First-principles data

zinc-blende InP (F-43m), P on In's site, in its lowest form at each charge by DFT-HSE06 -> minimum principal component of the elastic dipole tensor for q = 0 (positive = expansive) -8.3 eV, intermediate eigenvalue of the elastic dipole tensor in charge state 0 (positive for lattice expansion) -8.3 eV, P1 in the 0 charge state (elastic dipole principal values ordered P1 ≥ P2 ≥ P3, positive for dilatation of the crystal) 1.3 eV
monoclinic HfO2 (P21/c), N on O's site next to interstitial Cu, in its lowest form at each charge by DFT-HSE06 (remark: not checked against measurements) -> lowest principal elastic dipole moment at charge +2 and EF = Ev (positive sign: defect expands the lattice) 3.4 eV, elastic dipole tensor, middle principal component, q = +2, EF at VBM, positive if the defect expands the lattice 10.3 eV, P1 in the +2 charge state for EF = Ev (elastic dipole principal values ordered P1 ≥ P2 ≥ P3, positive for dilatation of the crystal) 15.6 eV